First-principles data

We ran r2SCAN meta-GGA on substitutional Si on the Mo sublattice at the (211) twin boundary in C11b MoSi2 (most stable site, one antisite atom per 0.85 nm²) and found that its d_min(Si-Si) from the antisite atom is 2.33 angstrom, its shortest Si-Mo interatomic distance around the antisite is 2.73 angstrom, its net Bader charge of the antisite Si is 0.01 e and its Voronoi-partitioned volume per atom for the Si antisite atom is 15.6 Å3.